compound & space group & theory & result & measured \\
\hline
LiSr2CuH6 & Pm-3m & r2SCAN & strongest infrared line 508 cm⁻¹; strength of the strongest infrared line 14073 km/mol per formula unit; strength per volume of all the infrared lines 191.70 km/mol per Å³; share of the strongest infrared line in the strength of all 68 %; highest vibration at Γ, without the longitudinal shift 1255 cm⁻¹ & - \\
Rb3TaO4 & Cm & r2SCAN+rVV10 & net moment 0.00 μB/atom & - \\
ThBeGe & P63/mmc & r2SCAN+rVV10 & lowest plasma frequency of any direction 2.76 eV; highest plasma frequency of any direction 3.26 eV; root-mean-square Fermi velocity 6.48 10⁵ m/s; resistivity times mean free path 33.7 10⁻¹⁶ Ω m²; resistivity times mean free path, along the best axis 31.0 10⁻¹⁶ Ω m²; resistivity times mean free path, along the worst axis 40.8 10⁻¹⁶ Ω m² & - \\
C6H4O4N4 & P-1 & DD-RSH-CAM & computed excess of the least direct gap over the band gap by DD-RSH-CAM 0.18 eV & - \\
Li2AgSb & F-43m & HSE06 & net moment 0.00 μB/atom & - \\
NbPt & P4/mmm & r2SCAN, from the optical spectrum & plasma energy of the free electrons 6.66 eV & - \\
LiMgRh3Zn & P-6 & PBE & net moment 0.00 μB/atom & - \\
MgNH (magnesium imide) & P4/nmm & rev-vdW-DF2 & energy of formation -0.67 eV/atom & - \\
CaSeO3 & P21/m & r2SCAN+rVV10 & density 4.10 g/cm³; energy above competing phases 44 meV/atom; cohesive energy 4.73 eV/atom & - \\
Sr2H2(BH4)I & Pmm2 & r2SCAN & density 3.53 g/cm³; energy above competing phases 6 meV/atom; cohesive energy 3.24 eV/atom & - \\
ThRuBe & P-6m2 & r2SCAN+rVV10 & density 10.27 g/cm³; energy above competing phases 121 meV/atom; cohesive energy 5.98 eV/atom; states at Fermi level 0.34 per eV per atom & - \\
Mg2Ni2Ga3Al & Cm & r2SCAN & net moment 0.00 μB/atom & - \\
Ag2TeBr6 & C2/m & r2SCAN+rVV10 & density-of-states mass of the electrons 2.73 mₑ; electron mass in the lightest direction 0.53 mₑ; electron mass in the heaviest direction 3.35 mₑ; electrons' distance to the next band at their edge 0.58 eV; density-of-states mass of the holes 3.95 mₑ; hole mass in the lightest direction 1.61 mₑ & - \\
Mg3Ag12Hg3Ga2 & R32 & r2SCAN & energy of formation -0.05 eV/atom & - \\
KSrBi2O6 & I-42m & r2SCAN & root-mean-square Fermi velocity 9.35 10⁵ m/s & - \\
YAlF6 & R-3 & r2SCAN & volume 14.6 Å³/atom & - \\
TlSc5Te8 & C2/m & HSE06 & computed least direct gap 1.15 eV & - \\
BaTaN2 & P4/nmm & r2SCAN+rVV10 & highest plasma frequency of any direction 3.61 eV; difference between the highest and the lowest plasma frequency 0.63 eV & - \\
YbIn2Se4 & Cccm & r2SCAN & mean screening shift of Se 3d5/2 0.35 eV & - \\
HfCo3B2 & P6/mmm & PBEsol & net moment 0.00 μB/atom & - \\
AuI (gold(I) iodide) & P4/nmm & HSE06+D3 & computed band gap 0.90 eV & - \\
LiMoAlSi & F-43m & r2SCAN & highest vibration at Γ, without the longitudinal shift 420 cm⁻¹; lowest optical vibration 230 cm⁻¹; root-mean-square frequency of the vibrations 277 cm⁻¹ & - \\
BaSe (barium selenide) & Cmcm & HSE06 & computed band gap 2.57 eV & BaSe (Fm-3m): band gap = 3.7 eV \\
AgNbS2 & P6_3/mmc & r2SCAN+rVV10 & density 6.31 g/cm³; energy above competing phases 71 meV/atom; cohesive energy 4.90 eV/atom & - \\
CsGaOBr2 & Pnma & HSE06 & computed band gap 4.99 eV & - \\
Li2Cd3SnSb4 & P4/mmm & r2SCAN & density 6.49 g/cm³; energy above competing phases 298 meV/atom; cohesive energy 2.01 eV/atom; states at Fermi level 0.40 per eV per atom & - \\
Ra2P2Se6 & R-3m & r2SCAN+rVV10 & energy of formation -1.16 eV/atom & - \\
(H3O)UVO6 & P2_1/c & r2SCAN, of the electrons alone, at long wavelengths & birefringence 0.277; refractive index 1.979 & - \\
MgNbB4 & Immm & r2SCAN & resistivity at 300 K of a square wire 8 nm wide in r2SCAN 16.2 μΩ cm & - \\
LaAcAl2O6 & P4/mmm & r2SCAN & net moment 0.00 μB/atom & - \\
SrHg2 & Imma & r2SCAN & width of the hyperbolic range of photon energy 0.00 eV; chroma C* 7; lightness L* 78; redness a* 6; yellowness b* 4; least plasma energy over polarisations 3.62 eV & - \\
WNiB2 & Pmma & r2SCAN, harmonic & mean force constant of Ni by r2SCAN 147 N/m & - \\